DFT results

Formula  Symmetry  Functional  Mean density of states in a window of roughly ±0.2 eV centred on EF [states/eV per atom]
ScNi2  Fd-3m  WC  0.719